Simulation summary

With r2SCAN+rVV10, we obtain for the band of the antisymmetric Ti-O stretch of O bonded to three Ru and Ti (mixed with the Ru-O stretch of O bonded to three Ru and Ti; symmetric Ti-N stretch of N bonded to two C and Ti; one mode per cell) at the reacting site after the step Ti(NMe2)4 → Ti(NMe2)3* + NMe2* on Ru(0001) with hcp-site O at one-quarter-monolayer coverage in a (2×2) arrangement (1.0 nm² cell) (remark: not checked against measurements; the product may have lower forms) an infrared intensity (per cell, field normal to the surface) of 12 km/mol. Calculations on the band of the O-H stretch of OH bonded to Si and Zr (one mode per cell) at the reacting site before the step Zr-O-H* + Hf(NMe2)4 → Zr-O-Hf(NMe2)3* + HNMe2 (earlier: ZrCl4 binds at O-H and loses Cl as HCl, then H2O replaces the grafted group's Cl with OH, releasing HCl (three times)) on (101) surface of α-cristobalite SiO2 with 4.9 Q³ silanols/nm² (1.6 nm² cell) with r2SCAN+rVV10 (remark: not checked against measurements) yield an infrared intensity (per cell, field normal to the surface) of 13 km/mol. Calculations on the band of the bend of GeH bonded to Ge and two Si (2 modes per cell) at the reacting site after the step BH3(g) → BH2* + H* (at two bonded surface atoms (bare Ge and bare Ge)) on otherwise H-saturated Si(110) surface (1.3 nm² cell) with rev-vdW-DF2 (remark: not checked against measurements; the product may have lower forms) yield an infrared intensity (per cell, field normal to the surface) of 0.2 km/mol. With r2SCAN+rVV10, we obtain for the band of the symmetric Si-O stretch of O bonded to C and Si (the lower in wavenumber of 2 such; one mode per cell) at the reacting site after the step O-H* + SiPh(OMe)3 → O-SiPh(OMe)2* + MeOH on hydroxylated α-Al2O3(0001) with a bridging OH density of 15.3 nm⁻² (1.4 nm² cell) (remark: not checked against measurements; the product may have lower forms) an infrared intensity (per cell, field normal to the surface) of 0.1 km/mol. Calculations on the band of the skeletal bend at CH bonded to two C and two Mo (one mode per cell) at the reacting site after the step Pt(MeCp)Me3 → Pt(MeCp)Me2* + Me* on uncovered (110) face of molybdenum (1.1 nm² cell) with DFT (PBEsol) (remark: not checked against measurements; other bonds also changed, which the equation doesn't show; the product may have lower forms) yield an infrared intensity (per cell, field normal to the surface) of 0.0 km/mol. Calculations on the band of the Si-O stretch of OH bonded to Si (mixed with the antisymmetric Si-N stretch of NH bonded to two Si; one mode per cell) at the reacting site after the step O-H* + HfCl4 → O-HfCl3* + HCl on OH/NH-terminated β-Si3N4(0001) (6.0 OH nm⁻², 6.0 NH nm⁻²) (1.5 nm² cell) with rev-vdW-DF2 (remark: not checked against measurements; the product may have lower forms) yield an infrared intensity (per cell, field normal to the surface) of 20 km/mol. With r2SCAN+rVV10, we obtain for the band of the symmetric C-H stretch of CH3 bonded to N (2 modes per cell) at the reacting site after the step Si-H* + Hf(NEtMe)4 → Si-Hf(NEtMe)3* + HNEtMe on H-saturated Si0.5Ge0.5(100)-(2×1) with one H per dimerized surface atom (1.2 nm² cell) (remark: not checked against measurements; one random arrangement of the alloy; the product may have lower forms) an infrared intensity (per cell, field normal to the surface) of 5.7 km/mol.